First-principles data

Within HSE06 on r²SCAN geometries, an O atom (bonded to 2 In and 2 Ga; 3.97 Å from the defect) at interstitial H (charge -1; as H on metal; nearest metals Ga at 1.6 Å, Ga at 2.0 Å, Ga at 2.8 Å, In at 3.2 Å and In at 3.2 Å) in non-crystalline In-Ga oxide of metal composition In:Ga = 1:1 (remark: such values missed their lab check; a learned potential made the glass; usually not the lowest form at this charge) is found to have a ¹⁷O quadrupole coupling constant (C_Q) of 3.83 MHz.
TaHCp2(NH) adsorbed on N-terminated ε-TaN(10-11) was studied in optB88-vdW//rev-vdW-DF2 (remark: the same calculation in rev-vdW-DF2 missed its lab check), where its ΔE_form (ref. Ta(s), CH4(g), NH3(g), H2(g)) equals 6.64 eV.
dissociation of adsorbed cyclo[CH2CH2CH2CH2CH2CH2CH2CH2] into cyclo[CH2CH2CH2CH2CH2CH2CH2CH]* and H* on Ir(211) was studied in RPBE//rev-vdW-DF2 (remark: not checked against measurements), where its reaction energy for separately adsorbed reactants and products equals -0.43 eV.
Within ωB97M-V//ωB97X-D3(BJ), cleavage of free AlF(NH2)⁺ into AlF and NH2 with the charge remaining on AlF (remark: not checked against measurements) is found to have a dissociation energy at 0 K of 4.45 eV.
Within rev-vdW-DF2//r²SCAN+rVV10, N,N'-dimethyl-2,4-pentanediimine (enamine) adsorbed on hydroxylated α-Al2O3(0001), with 15.3 bridging OH per nm² (coverage 0.73 per nm², intact) (remark: not checked against measurements) is found to have an adsorption energy, negative when adsorption is favourable of -0.95 eV.
Within PBEsol on r²SCAN+rVV10 geometries, a shorted capacitor of wurtzite Al0.75Sc0.25N (0001) between Ta-ended TaC(111) electrodes (8 cation planes thick, ordered alloy with zigzag chains of the rarer cation, rock-salt TaC strained to fit the film, abrupt single-domain model) (remark: the same calculation in r2SCAN+rVV10 missed its lab check; includes any change in the interface's bonding) is found to have an electron barrier change ΔΦn upon polarization switching (away from the electrode minus toward it) of 0.83 eV.
SiH4 adsorbed on OH-terminated Si(111), with one OH on each top Si atom (coverage 0.87 per nm², intact) was studied in r²SCAN+rVV10 (remark: an idealized termination), where its net Bader charge of the adsorbate equals 0.02 e and its vacuum level shift ΔE_vac due to adsorption equals 0.04 eV.
Within one-shot HSE06 on r²SCAN+rVV10 orbitals and geometries, an unsupported (110) slab of rutile TiO2 (space group P42/mnm) containing 4 cation layers (at +2% biaxial strain, bare) (remark: this method missed its lab check; the k-mesh can miss a band edge) is found to have an ionization energy from the bulk VBM averaged over both surfaces of 7.90 eV.
SiF2(ads) → SiF(ads) + F(ads) on Mo(110) at an O precoverage of 10.7 nm⁻² (1.12 nm² cell) was studied in RPBE//rev-vdW-DF2 (remark: the layer rearranges into a higher form than its reference, and a lower one may exist; the layer has a lower arrangement that the search missed), where its activation energy from the adsorbed reactant equals 0.94 eV.
Within r²SCAN + T-matrix and Boltzmann transport, Be on C's site in 3C-SiC [F-43m] (neutral, 2 unpaired electrons) (remark: this method missed its lab check; leaves out scattering by the defect's spin or reorientation; may not be converged in the phonon mesh; rough, as it's largely extrapolated to long waves) is found to have a lattice thermal conductivity at 300 K for a defect concentration of 1 × 10²¹ cm⁻³ of 59.1 W/(m K).
H at an interstitial site in amorphous In-Ga-Zn oxide (In:Ga:Zn = 1:1:2 at. ratio) (162-atom sample no. 6) was studied in HSE06 (relaxed in HSE06) + transition-state theory with r²SCAN prefactors (remark: a learned potential made the glass; the activation energy is too high, to judge by measurements), where its Ea of defect diffusion in charge state +1, 100–400 °C equals 1.26 eV and its lg(D0 / cm² s⁻¹), charge state +1, Arrhenius fit over 100–400 °C equals -0.9.
Within LAK on r²SCAN geometries, a Zn atom (bonded to 4 O; 2.68 Å from the defect) at interstitial H (charge +1; as a hydroxyl; nearest metals In at 2.6 Å, Zn at 2.7 Å, In at 2.7 Å, Ga at 2.7 Å and In at 2.8 Å) in amorphous indium gallium zinc oxide with an atomic ratio of In:Ga:Zn = 3:1:1 (remark: such values missed their lab check; a learned potential made the glass) is found to have a nuclear quadrupole coupling constant C_Q of ⁶⁷Zn of -14.7 MHz.
Within r²SCAN-D4//ωB97X-D3(BJ), the gas-phase dissociative electron attachment e⁻ + WCp(CO)2 → WCp(CO)⁻ + CO (remark: not checked against measurements; a ground state's spin is unsure) is found to have a 0 K thermochemical limit for the reaction of 1.56 eV.
P incorporated on the O sublattice in monoclinic IGZO (InGaZnO4) [P2/m, #10] (with its cations ordered, on the O site with 2 Ga + 2 Zn neighbours at a mean 2.03 Å, net spin 1 μB at charge +2 and 0 μB at charge +1) was studied in HSE06 hybrid DFT (remark: one charge is never the lowest (negative U); such energies were too low in their lab check), where its Eem for electron capture at q = +2 (vertical, if radiative) equals 0.72 eV, its vertical optical transition energy for electron ionization at q = +1 equals 2.68 eV, its vertical optical emission energy, defect to valence band, charge +1 before capture equals 0.34 eV and its vertical absorption energy for exciting a valence band electron to the defect at charge +2 equals 2.30 eV.
The reaction Ru(tmm)(CO)3 → Ru(tmm)(CO)2* + CO (Ru(tmm)(CO)3 = tricarbonyl(trimethylenemethane)ruthenium) at a full inhibitor layer of bis(dimethylamino)dimethylsilane (bound by SiMe2(NMe2)2 + H* → SiC4H12N* + C2H7N; 1.7 per nm²), less one molecule per cell, on amorphous HfO2 with 6.7×10¹⁴ OH/cm² (1.19 nm² cell) was studied in ωB97M-V//r²SCAN+rVV10 (remark: not checked against measurements; a spectator ligand has slipped on or left its metal; one patch of a glass that a learned potential made), where its transition-state energy relative to the separated reactants equals 0.75 eV, its ETS − EIS, with the adsorbed state as initial state (IS) equals 1.72 eV and its TS energy on the inhibited surface relative to that on the uninhibited surface, each at its best site equals 0.04 eV.
the gas-phase reaction MoCl4(PMe3)2 + H2 → MoHCl3(PMe3)2 + HCl was studied in PBE0-D3(BJ) (remark: not checked against measurements), where its ΔrH(298 K) equals 80.7 kJ mol⁻¹ and its reaction entropy at a temperature of 298 K and a pressure of 1 bar equals 19 J/(mol K).